We ran r2SCAN+rVV10 on a perovskite SrTiO₃ supercell of 4 formula units with 1 Ti replaced by Y and another 1 by Ta (lowest arrangement found, stress-free, space group P1) (remark: not checked against measurements) and found that its average length of the bonds to strontium is 2.703 angstrom, its shortest Sr–ligand distance is 2.504 angstrom, its CN_eff(Sr) is 9.1, its Δr_max(Sr) from the ideal site is 0.20 angstrom, its average length of the bonds to titanium is 1.932 angstrom and its shortest Ti–ligand distance is 1.850 angstrom.
When SrHfO₃ perovskite ((110) film at 0% biaxial strain, space group P-1) is calculated with r2SCAN+rVV10 (remark: not checked against measurements), the average length of the bonds to strontium is 2.688 angstrom, the shortest Sr–ligand distance is 2.519 angstrom, the CN_eff(Sr) is 8.2, the Δr_max(Sr) from the ideal site is 0.15 angstrom, the average length of the bonds to hafnium is 2.077 angstrom and the shortest Hf–ligand distance is 2.076 angstrom.
We ran r2SCAN+rVV10 on perovskite SrTiO3 with 1 La for Sr and 1 Al for Ti in 4 formula units (lowest arrangement found, (110) film at -2% biaxial strain, space group Pm) (remark: not checked against measurements; for one orientation of the dopants; its symmetry isn't settled) and found that its average length of the bonds to strontium is 2.685 angstrom, its shortest Sr–ligand distance is 2.544 angstrom, its CN_eff(Sr) is 11.2, its Δr_max(Sr) from the ideal site is 0.07 angstrom, its average length of the bonds to lanthanum is 2.641 angstrom and its shortest La–ligand distance is 2.493 angstrom.
We ran r2SCAN+rVV10 on perovskite SrTiO3 ((110) film at +0.5% biaxial strain, space group P1) (remark: not checked against measurements; its symmetry isn't settled) and found that its average length of the bonds to strontium is 2.748 angstrom, its shortest Sr–ligand distance is 2.638 angstrom, its CN_eff(Sr) is 11.6, its Δr_max(Sr) from the ideal site is 0.06 angstrom, its average length of the bonds to titanium is 1.950 angstrom and its shortest Ti–ligand distance is 1.893 angstrom.
When SrZrO₃ adopting a defect-pyrochlore lattice (stress-free, space group I4122) is calculated with r2SCAN+rVV10 (remark: not checked against measurements; the defect-pyrochlore cell's phonons weren't tested), the average length of the bonds to strontium is 2.509 angstrom, the CN_eff(Sr) is 5.6, the average length of the bonds to zirconium is 2.115 angstrom and the CN_eff(Zr) is 6.
We ran r2SCAN+rVV10 on a perovskite SrTiO₃ supercell of 8 formula units with 1 Ti replaced by Mg and another 2 by Ta (lowest arrangement found, stress-free, space group P1) (remark: not checked against measurements; its symmetry isn't settled) and found that its average length of the bonds to strontium is 2.738 angstrom, its shortest Sr–ligand distance is 2.568 angstrom, its CN_eff(Sr) is 11.0, its Δr_max(Sr) from the ideal site is 0.10 angstrom, its average length of the bonds to magnesium is 2.044 angstrom and its shortest Mg–ligand distance is 2.031 angstrom.
When a periodic (110) heterostructure of alternating SrTiO₃ and CaHfO₃ perovskite layers (1 and 1 cation planes in turn, stress-free, space group Ccc2) is calculated with r2SCAN+rVV10 (remark: not checked against measurements), the average length of the bonds to strontium is 2.686 angstrom, the shortest Sr–ligand distance is 2.481 angstrom, the CN_eff(Sr) is 9.6, the Δr_max(Sr) from the ideal site is 0.22 angstrom, the average length of the bonds to calcium is 2.431 angstrom and the shortest Ca–ligand distance is 2.327 angstrom.
When a SrTiO₃-based perovskite alloy with 1 Al on the Ti sublattice and 1 F on the O sublattice per 4 formula units (lowest arrangement found, stress-free, space group P4) is calculated with r2SCAN+rVV10 (remark: not checked against measurements), the average length of the bonds to strontium is 2.725 angstrom, the shortest Sr–ligand distance is 2.631 angstrom, the CN_eff(Sr) is 11.6, the Δr_max(Sr) from the ideal site is 0.13 angstrom, the average length of the bonds to titanium is 1.940 angstrom and the shortest Ti–ligand distance is 1.812 angstrom.
When the Ruddlesden-Popper form of Sr₃Ti₂O₇ ((001) film at -3% biaxial strain, space group Ccce) is calculated with r2SCAN+rVV10 (remark: not checked against measurements), the average length of the bonds to strontium is 2.644 angstrom, the shortest Sr–ligand distance is 2.513 angstrom, the CN_eff(Sr) is 9.3, the Δr_max(Sr) from the ideal site is 0.07 angstrom, the average length of the bonds to titanium is 1.929 angstrom and the shortest Ti–ligand distance is 1.901 angstrom.
We ran r2SCAN+rVV10 on the Ruddlesden-Popper form of Sr₂SnO₄ (stress-free, space group P42/ncm) (remark: not checked against measurements) and found that its average length of the bonds to strontium is 2.640 angstrom, its shortest Sr–ligand distance is 2.402 angstrom, its CN_eff(Sr) is 7, its Δr_max(Sr) from the ideal site is 0.11 angstrom, its average length of the bonds to tin is 2.049 angstrom and its shortest Sn–ligand distance is 2.034 angstrom.
When perovskite SrTiO₃:Ba (5 Ba_Sr per 8 f.u.) (one quasi-random cell, stress-free, space group Cm) is calculated with r2SCAN+rVV10 (remark: not checked against measurements), the average length of the bonds to strontium is 2.763 angstrom, the shortest Sr–ligand distance is 2.676 angstrom, the CN_eff(Sr) is 11.8, the Δr_max(Sr) from the ideal site is 0.11 angstrom, the average length of the bonds to barium is 2.819 angstrom and the shortest Ba–ligand distance is 2.748 angstrom.
When perovskite SrTiO3 with 4 Ca for Sr in 8 formula units (one quasi-random cell, (110) film at -2% biaxial strain, space group Pm) is calculated with r2SCAN+rVV10 (remark: not checked against measurements; for one orientation of the dopants), the average length of the bonds to strontium is 2.647 angstrom, the shortest Sr–ligand distance is 2.454 angstrom, the CN_eff(Sr) is 10.2, the Δr_max(Sr) from the ideal site is 0.16 angstrom, the average length of the bonds to calcium is 2.492 angstrom and the shortest Ca–ligand distance is 2.320 angstrom.